Computed values

K5BiMoO4 (P-42m) by r²SCAN => net magnetic moment μ 0.00 μB/atom
CaLuC4 (C2/m) by r²SCAN => net magnetic moment μ 0.00 μB/atom
Bi2HgSe2Cl4 (C2/m) by r²SCAN (remark: without LO-TO splitting) => maximum zone-center phonon frequency (no LO-TO splitting) 345 cm⁻¹
Mg(SCN)2 (magnesium dithiocyanate) (Pm) by HSE06 => calculated VBM–CBM gap 3.03 eV
Tl2IBr (Fm-3m) by HSE06 => calculated direct gap Eg^dir 2.39 eV
Hg3SnF6 (Pa-3) by r2SCAN with independent particles and HSE06's gap => spread of the absorption onset energy E_onset between polarisations 0.00 eV, absorption coefficient at 589 nm 0.00 per μm
Ca6Ni2Si (P-3m1) by r2SCAN, for the best-conducting or the mean polarisation => first plasmon energy Ep (best-conducting or mean polarisation) 4.09 eV
Rb2NbVO6 (P2_1/m) by PBEsol => ρ_calc 4.04 g/cc
CaSiN2 (calcium silicon nitride) (I-42d), gap: G0W0 by the Bethe-Salpeter equation (on r2SCAN's bands) => BSE-calculated electron–hole binding energy of the lowest-lying spin-singlet exciton 0.669 eV, first bright exciton energy above S1 0.000 meV, splitting between the lowest singlet and the first non-dark singlet 0.000 meV, first bright exciton's total oscillator strength 0.76 per nm³, oscillator strength of the first bright exciton along its strongest polarization direction 1.1 per nm³, singlet–triplet energy gap ΔEST 116.5 meV
Sb3AsO2S4 (P-1) by r2SCAN+D4 => conduction-band density of states effective mass 1.06 m_e, minimum interband spacing to the next-higher band over near-edge electron states 0.67 eV, minimum directional electron effective mass 0.21 m_e, electron effective mass in the heaviest direction 6.86 m_e, interband spacing to the next-higher band at the electron band edge 0.74 eV, density of states effective mass of holes mdh 2.21 m_e
LiPSe2 (Pm) by r²SCAN => V/N 20.8 Å³ per atom
RbIF2 (Pnnm) by r2SCAN+rVV10 => V/N 25.3 Å³ per atom
Sr3NbSb3O (Pnma) by r2SCAN+rVV10 with independent particles and HSE06's gap, where absorption reaches 1 per μm (remark: by direct transitions alone, 0.15 eV above the indirect gap) => optical absorption edge taken at α = 1 μm⁻¹ 1.42 eV
In2TeSe2 (Cc) by r2SCAN+rVV10 => ρ_calc 5.44 g/cc, E_hull (compound itself excluded from the hull) 15 meV atom⁻¹, E_coh 3.21 eV per atom
Sr3Mg2Au2Te2 (R-3m) by r2SCAN+rVV10 => ρ_calc 5.76 g/cc, E_hull (compound itself excluded from the hull) 106 meV atom⁻¹, E_coh 3.61 eV per atom, Fermi-level density of states 0.12 per eV per atom
Ba9V2O8(PO4)4 (P-3m1) by DD-r2SCANH with spin-orbit coupling => calculated VBM–CBM gap 7.09 eV